A neutral Pt vacancy in HfPtS4 in C2/m (36-atom cell, from the pure elements) was studied in PBE+D3(BJ), where its formation energy E_f equals 4.0 eV.
Within rev-vdW-DF2, a neutral Sb-on-Te antisite (next to 3 Sb and 3 Sn) in SnBiSbTe4 in R3m (28-atom cell, from the pure elements) is found to have a formation energy E_f of 0.8 eV.
Within MACE-MPA-0 (machine-learned potential), a neutral In-on-As antisite (In_As) (next to 1 Al and 3 In) in ordered In0.4Ga0.4Al0.2As in R3m (40-atom cell, from the pure elements) is found to have a formation energy E_f of 2.0 eV.
A neutral vacant Se site (Va_Se) (next to 1 Mg and 3 Zn) in ordered Mg0.5Zn0.5Se in P3m1 (36-atom cell, from the pure elements) was studied in DFT-r2SCAN (remark: doubtful: it includes the strain energy of another functional's geometry), where its formation energy E_f equals 4.3 eV.
A neutral Nb-on-Si antisite (Nb_Si) (site 1 of 2) in ScSi2NbO8 in I-4m2 (36-atom cell, from the pure elements) was studied in DFT-PBEsol, where its formation energy E_f equals 3.0 eV.
Within PET-OMAD-S (machine-learned potential), a neutral vacant Pd site (Va_Pd) (site 1 of 2) in alpha-NbPd3 (36-atom cell, Nb-rich) is found to have a formation energy E_f of 1.5 eV.
Within SevenNet-0+D3(BJ) (machine-learned potential), a neutral O self-interstitial (O_i) in SiO2 in P6_322 (36-atom cell, O-rich) (remark: doubtful: the cell's symmetry or starting geometry may have kept it from a lower structure) is found to have a formation energy E_f of 2.8 eV.
A neutral Si-on-Ge antisite (Si_Ge) (next to 4 Ge) in ordered Ge0.4Si0.6 in R3m (40-atom cell, Si-rich) was studied in DFT-PBE, where its formation energy E_f equals 0.1 eV.
A neutral vacant Al site (Va_Al) (6-fold site) in theta-Al2O3 (30-atom cell, Al-rich) was studied in vdW-DF2 (remark: doubtful: it includes the strain energy of another functional's geometry), where its formation energy E_f equals 12.2 eV.
Within AM05, a neutral vacant Si site (Va_Si) (next to 1 Al and 3 Cd) in BaCdAlSi2 in P3m1 (30-atom cell, from the pure elements) (remark: doubtful: it includes the strain energy of another functional's geometry) is found to have a formation energy E_f of 0.4 eV.
Within RPBE, a neutral Si-on-Ge antisite in GeSi4 in Imma (30-atom cell, Ge-rich) (remark: doubtful: it includes the strain energy of another functional's geometry) is found to have a formation energy E_f of -0.2 eV.
A neutral Si vacancy (site 1 of 3) in NbSi3C4 in P3m1 (32-atom cell, from the pure elements) was studied in optB88-vdW (remark: doubtful: it includes the strain energy of another functional's geometry), where its formation energy E_f equals 6.2 eV.
A neutral vacant C site (Va_C) in Ge2Si5C in Pm (32-atom cell, from the pure elements) was studied in DFT-PBE, where its formation energy E_f equals -1.3 eV.
Within DFT-PBEsol, a neutral Ti vacancy (site 3 of 3) in TaTi3Si4 in Pmmm (32-atom cell, from the pure elements) is found to have a formation energy E_f of 2.1 eV.
A neutral Mg vacancy in CdI2-type MgBr2 in P-3m1 (under -0.5% of biaxial strain in the (0001) plane, 27-atom cell, Br-rich) was studied in PBE+D3(BJ), where its formation energy E_f equals 1.2 eV.
A neutral vacant Sr site (Va_Sr) in ordered Ba0.5Sr0.5F2 in Pmn2_1 (24-atom cell, from the pure elements) was studied in SevenNet-l3i5 (machine-learned potential), where its formation energy E_f equals 12.4 eV.
A neutral Sc-on-In antisite (Sc_In) in ordered Sc0.5In0.5N in R-3m (28-atom cell, from the pure elements) was studied in PBE+rVV10L (remark: doubtful: it includes the strain energy of another functional's geometry), where its formation energy E_f equals -4.3 eV.
Within RPBE, a neutral As vacancy (site 2 of 2) in Ga4PAs3 in I-42m (32-atom cell, from the pure elements) (remark: doubtful: it includes the strain energy of another functional's geometry) is found to have a formation energy E_f of 2.9 eV.
A neutral Cu-on-S antisite (Cu_S) (5-fold site) in covellite CuS in P6_3/mmc (36-atom cell, Cu-rich) was studied in WC (remark: doubtful: it includes the strain energy of another functional's geometry), where its formation energy E_f equals 3.4 eV.
Within DFT-PBE, a neutral vacant Pd site (Va_Pd) in Ba2PdO3 in Immm (30-atom cell, from the pure elements) is found to have a formation energy E_f of 1.2 eV.
Within PET-MAD-S 1.6 (machine-learned potential), a neutral Al-on-Li antisite in LiPtAl2 in Fm-3m (32-atom cell, from the pure elements) is found to have a formation energy E_f of 1.7 eV.
A neutral As-on-Al antisite (As_Al) (next to 4 As) in Al3PAs2 in I-4m2 (54-atom cell, from the pure elements) was studied in DFT-PBEsol, where its formation energy E_f equals 2.3 eV.
A neutral Ga-on-Al antisite (next to 1 As and 3 P) in Al2Ga4P3As3 in P1 (36-atom cell, from the pure elements) was studied in PET-MAD-S 1.6+D3(BJ) (machine-learned potential), where its formation energy E_f equals 0.4 eV.
A neutral vacant Ti site (Va_Ti) in ScTiN2 in Pmmn (32-atom cell, from the pure elements) was studied in DFT (LDA) (remark: doubtful: it includes the strain energy of another functional's geometry), where its formation energy E_f equals 5.4 eV.
Within DFT-r2SCAN, a neutral Ge-on-Cu antisite (Ge_Cu) in tetragonal Cu2CdGeSe4 (32-atom cell, from the pure elements) is found to have a formation energy E_f of 2.3 eV.
Within SevenNet-0 (machine-learned potential), a neutral In vacancy (site 3 of 4) in In4GaAlN6 in P3m1 (36-atom cell, from the pure elements) is found to have a formation energy E_f of 5.9 eV.
Within optB88-vdW, a neutral Ge-on-Sn antisite (Ge_Sn) (site 2 of 2) in ordered Sn0.25Ge0.75 in P3m1 (32-atom cell, Sn-rich) (remark: doubtful: it includes the strain energy of another functional's geometry) is found to have a formation energy E_f of -0.4 eV.
Within DFT-PBE, a neutral vacant Si site (Va_Si) in C40 CrSi2 in P6_222 (27-atom cell, Si-rich) is found to have a formation energy E_f of 1.7 eV.
A neutral Li-on-Hg antisite in LiHg2Bi in Fm-3m (32-atom cell, from the pure elements) was studied in PBE+D3 (remark: doubtful: it includes the strain energy of another functional's geometry), where its formation energy E_f equals -0.5 eV.
A neutral vacant Zn site (Va_Zn) in Sr3Zn4Sb4 in C2/m (33-atom cell, from the pure elements) was studied in PET-OMat-S (machine-learned potential), where its formation energy E_f equals -0.6 eV.
Measurements on Ti (P63/mmc) find a vacancy formation energy of 1.27 eV. A neutral Ti vacancy in Ti in Fm-3m (27-atom cell, from the pure elements) was studied in DFT-r2SCAN, where its formation energy E_f equals 2.2 eV.
A neutral Te self-interstitial (Te_i) in ordered Cd0.5Zn0.5Te in R3m (28-atom cell, from the pure elements) was studied in DFT-r2SCAN, where its formation energy E_f equals 1.7 eV.